First-principles data

Within PBEsol + a Boltzmann size-effect model, orthorhombic B4Nb3 (Immm, No. 71) (averaged over orientations, single crystal with fully diffuse surfaces) (remark: not checked against measurements; its bulk resistivity comes from a calculation that missed its lab check) is found to have a square-wire resistivity at 295 K (5 nm wide) of 29.3 μΩ cm, a square-wire resistivity at 295 K (10 nm wide) of 19.0 μΩ cm, a square-wire resistivity at 295 K (20 nm wide) of 13.8 μΩ cm and a square-wire resistivity at 295 K (50 nm wide) of 10.8 μΩ cm.
orthorhombic AlLu2Ni2 (Immm, No. 71) ((010) top surface, current in that plane and perpendicular to [100], single crystal with fully diffuse surfaces) was studied in r²SCAN + a Boltzmann size-effect model (remark: not checked against measurements; its bulk resistivity comes from a calculation that missed its lab check), where its square-wire resistivity at 295 K (5 nm wide) equals 43.8 μΩ cm, its square-wire resistivity at 295 K (10 nm wide) equals 32.7 μΩ cm and its square-wire resistivity at 295 K (20 nm wide) equals 27.2 μΩ cm.
Within r²SCAN + a Boltzmann size-effect model, orthorhombic Au3Hf (Pmmn, No. 59) ((111) top surface, current in that plane and perpendicular to [10-1], single crystal with fully diffuse surfaces, with the a axis shorter than b) (remark: not checked against measurements; its bulk resistivity comes from a calculation that missed its lab check) is found to have a square-wire resistivity at 295 K (5 nm wide) of 40.4 μΩ cm, a square-wire resistivity at 295 K (10 nm wide) of 28.7 μΩ cm and a square-wire resistivity at 295 K (20 nm wide) of 22.9 μΩ cm.
Within r²SCAN + a Boltzmann size-effect model, monoclinic Ni3Sn4 (C2/m, No. 12) ((001) top surface, current in that plane and perpendicular to [010], single crystal with fully diffuse surfaces) (remark: not checked against measurements; its bulk resistivity comes from a calculation that missed its lab check) is found to have a square-wire resistivity at 295 K (5 nm wide) of 75.1 μΩ cm, a square-wire resistivity at 295 K (10 nm wide) of 47.0 μΩ cm and a square-wire resistivity at 295 K (20 nm wide) of 32.9 μΩ cm.